Compound & Case & Functional & Remark & Result \\
\hline
fluorite calcium difluoride & V$_{Ca}$-mediated Ni$_{Ca}$ diffusion, path: the lowest for long-range travel, charge -2 & DFT (PBEsol) & not checked against measurements & E$_m$ 1.42 eV \\
a-InGaZnO (In:Ga:Zn = 2:1:3) & O atom (bonded to 2 In and 2 Zn; 3.43 Å from the defect) at interstitial H (charge -1; as a hydroxyl; nearest metals Zn at 2.5 Å, Zn at 2.6 Å, Zn at 2.6 Å, Ga at 2.7 Å and In at 2.7 Å) & LAK on r2SCAN geometries & such values missed their lab check; a learned potential made the glass; it may ionize in a larger cell; metals trap two of the electrons, and in HSE06 such forms are almost never as stable as charge +1; the sign means little, as η is near 1 & ¹⁷O C_Q -1.95 MHz \\
isolated Ti adatom on a 1T-ZrS$_2$ monolayer & - & transition-state theory on rev-vdW-DF2 with r2SCAN+rVV10's prefactor & the same calculation in r2SCAN+rVV10 missed its lab check on barriers; assumes that the spin changes freely along the path & site-to-site jump frequency per path along the easiest direction at 25 °C 4.2e-07 s⁻¹; site-to-site jump frequency per path along the easiest direction at 100 °C 0.0031 s⁻¹; site-to-site jump frequency per path along the easiest direction at 250 °C 78 s⁻¹; site-to-site jump frequency per path along the easiest direction at 400 °C 22000 s⁻¹ \\
gaseous B(vinyl)Cl2 & name: dichloro(vinyl)borane & G0W0@ωB97X-D3(BJ)//ωB97X-D3(BJ) & - & binding energy of occupied level 1, counted from the highest, with levels of like energy grouped 10.9 eV; binding energy of occupied level 2, counted from the highest, with levels of like energy grouped 11.7 eV; binding energy of occupied level 3, counted from the highest, with levels of like energy grouped 11.9 eV; binding energy of occupied level 4, counted from the highest, with levels of like energy grouped 12.1 eV; binding energy of occupied level 5, counted from the highest, with levels of like energy grouped 13.4 eV; binding energy of occupied level 6, counted from the highest, with levels of like energy grouped 13.5 eV \\
rock-salt magnesium monoxide & Ti–Li complex (TiMg–LiMg), charge +1, atom: Ti with 6 O at 1.93 to 2.06 Å, part of the defect & r2SCAN meta-GGA & - & ground-state partial charge on titanium from Bader analysis 2.27 e \\
amorphous GaZnO_x (Ga/Zn = 5/1) & Ga atom (neighbours O at 1.83, 1.85 and 1.90 Å; H at 1.56 Å; nearest metal Ga at 2.94 Å; 1.56 Å from the defect) at an O vacancy holding one H (charge +1; as H on metal; the missing O was bonded to 2 Ga and 1 Zn; nearest metals Ga at 1.7 Å, Zn at 2.0 Å, Ga at 2.5 Å, Ga at 2.8 Å and Ga at 3.2 Å) & LAK on r2SCAN geometries & such values missed their lab check; a learned potential made the glass; the sign means little, as η is near 1 & nuclear quadrupole coupling constant C_Q of ⁷¹Ga -16.1 MHz; electric field gradient asymmetry parameter 0.94 \\
a-InGaZnO$_4$ & Zn atom (bonded to 4 O; 2.97 Å from the defect) at an O vacancy with one H 2.2 Å away (charge -1; as H on metal; the missing O was bonded to 1 Ga and 2 Zn; the metals nearest to the vacant site are Zn at 1.6 Å, Ga at 1.7 Å, Zn at 1.7 Å, Zn at 2.7 Å and Zn at 3.3 Å) & LAK on r2SCAN geometries & such values missed their lab check; a learned potential made the glass; it may ionize in a larger cell; metals trap two of the electrons, and in HSE06 such forms are almost never as stable as charge +1 & C_Q(⁶⁷Zn) 22.5 MHz \\
third transition state in the aqueous cleavage of the Ge-O bond of Ge(OH)F2-OSiH3 (a cluster model of SiGe's oxide) by HF with H3O⁺ & 3 further explicit waters, etchant at 1 mol/L, its parts already together, associative path; at this point: 2 H transfers & ωB97M-V/SMD//B3LYP-D4 & - & Ge–O(leaving group) Wiberg bond index 0.48; IAO charge on the central Ge atom 1.84 e; leaving O atom charge (IAO) -0.84 e \\
Rh(111) (clean surface) & Si atom (bonded to C and 3 Cl) of intact adsorbed SiMeCl3, at a coverage of 1.01/nm² & RPBE ΔSCF on r2SCAN+rVV10 geometries & not checked against measurements; at best metastable, as a reacted form is lower & core-level Si 2p3/2 binding-energy shift (relative to Si bonded to C and 3 Cl in gaseous SiMeCl3, after adding the adsorbate-free surface's work function) -1.31 eV \\
α-cristobalite SiO2(101) with 4.9 single silanols per nm² & band of the O-H stretch of weakly hydrogen-bonded OH bonded to Si (the higher in wavenumber of 2 such; 2 modes per cell) at the reacting site before the step O-H* + Si(nPr)(OMe)3 → O-Si(OMe)3* + C3H8, 1.6 nm² cell & rev-vdW-DF2 & such values missed their lab check in r2SCAN+rVV10 & ω$_{harm}$ (intensity-weighted mean) 3623 cm⁻¹ \\
the reaction Ti(N(CH3)2)2Cl2* → Ti(N(CH3)2)2Cl* + Cl* on Al-terminated Al3Ti(110) precovered with 2.9 CH3CH(CH2)CH3 per nm² & 1.4 nm² cell & r2SCAN+rVV10//rev-vdW-DF2 & the same calculation in rev-vdW-DF2 missed its lab check on clean surfaces' barriers; the layer rearranges into a higher form than its reference, and a lower one may exist; the barrier may be too high, as the path starts above the reactants' lowest state; the search may have missed a lower arrangement of the layer & activation energy from the adsorbed reactant 0.74 eV \\
GaN(0001) with 75% of the surface Ga atoms terminated by NH$_2$ and 25% by NH$_3$, after replacement of 5.7 NH$_2$/nm² with Br & cell area 1.05 nm² & r2SCAN+rVV10 & a rebuilt layer, which a real surface needn't reach; from a provisional projection; the polar slab has an unscreened field & mean Br-Ga ICOHP for added Br bonded to 1 Ga -5.89 eV; avg. Br-Ga bond order from ICOBI, added Br on 1 Ga 0.82 \\